Crystal, Space group, Functional, Result
YNiSb2, P4/nmm, DFT-r2SCAN, spectral width of the indefinite-permittivity range 0.00 eV; absorptive part ε2 of the interband dielectric function averaged from 800 to 2500 nm 37
Al₂Cr₂MnMo, #99, DFT-r2SCAN, CIELAB lightness L* 78; CIE a* -1; b* coordinate in CIELAB colour space 1; metric chroma C*ab 1
V4W4Mo5, C2/m, DFT-r2SCAN, "ε′(633 nm) -2.0; optical dielectric constant (imaginary part, 633 nm) 27"
Ti5Mn4Ga, P4/mmm, DFT-r2SCAN, wavelength of the dip in reflectivity 460 nm; reflectance R(λ_dip) 52 %